First-principles data

Formula; Space group; Case; Functional; Result; experiment
Nb₃LaO₆; P6₃/mcm, No. 193; -; r²SCAN; average volume per atom 13.6 Å^3/atom; -
(NS₂)(AsF₆) (dithionitronium hexafluoroarsenate); C2/m, No. 12; -; r2SCAN+rVV10; calculated band gap E_g 2.62 eV; -
orthorhombic beryllium silicon nitride; Pna2₁, No. 33; -; HSE; calculated smallest valence-to-conduction band separation at the same k-point 6.66 eV; -
La2CdO2Se2; P42/nmc; -; r²SCAN; "shear modulus G 35 GPa; elastic modulus (E) 91 GPa"; -
SnCaBa₂Te₄; Pmc2₁, No. 26; -; HSE; "calculated smallest valence-to-conduction band separation at the same k-point 2.20 eV; calculated E_g^SOC 1.92 eV; density ρ 5.10 g/cm^3; formation energy with respect to competing phases 40 meV per atom"; -
SnTe₃; P4/nmm, No. 129; (111) face; r²SCAN; surface energy per unit area 0.17 J/m2; -
SrAuAl; P-6m2; (10-11) surface; r²SCAN; surface energy per unit area 0.72 J/m2; -
Nb₈Ba₅KRbO₂₆; P2/m, No. 10; -; r²SCAN; total magnetic moment per atom 0.00 μB per atom; -
Be₈BPO₆N₄; P2₁, No. 4; -; HSE; calculated band gap E_g 6.86 eV; -
orthorhombic potassium rhodanide; -; -; derived from HSE06, and from the study of self-trapping (r2SCAN, with the carrier's self-interaction removed), with any spin-orbit correction; calculated bandgap with any SOC correction, minus the depth of the hole polaron level 4.29 eV; -
Ti₅Si₃O; P6₃/mcm, No. 193; He interstitial; r²SCAN; "interstitial helium binding energy -3.75 eV; partial atomic volume of a single added He atom 10.4 Å3; Δμ_tot of the cell upon incorporation of a single He atom 0.00 Bohr magnetons"; -
CuBiI₄; P4₁22, No. 91; -; HSE; "calculated smallest valence-to-conduction band separation at the same k-point 2.36 eV; calculated E_g^SOC 1.60 eV"; -
CaCsSb; P4/nmm, No. 129; -; HSE; calculated band gap E_g 2.35 eV; -
α-titanium(III) oxide; -; -; r²SCAN; "shear modulus G 97 GPa; elastic modulus (E) 255 GPa"; shear modulus = 94.5 GPa
Hf28N29; R-3m; -; r2SCAN+rVV10; total magnetic moment per atom 0.00 μB per atom; -
dolomite-type MgSnB₂O₆; -; -; r²SCAN; "shear modulus G 91 GPa; elastic modulus (E) 228 GPa"; -
Mg2GeO4; Imma; -; r2SCAN+rVV10; total magnetic moment per atom 0.00 μB per atom; -
SrMgSbCl; R-3m; -; r2SCAN+rVV10; bulk modulus 41 GPa; -
AsO (arsenic monoxide); P3m1, No. 156; -; r2SCAN+rVV10; average volume per atom 22.5 Å^3/atom; -
AlNaSe₂; I4̄2d, No. 122; (102) face; r²SCAN; surface energy per unit area 0.51 J/m2; -
Zr₂CO; P6₃mc, No. 186; -; r²SCAN; bulk modulus 209 GPa; -
PdZrTe; P4/nmm; -; r²SCAN; bulk modulus 102 GPa; -
PbBi₅O₁₉N₄F; P1, No. 1; -; optB86b-vdW; total magnetic moment per atom 0.00 μB per atom; -
AlNiHf; P6̄2m, No. 189; -; r²SCAN; calculated band gap E_g 0.00 eV; -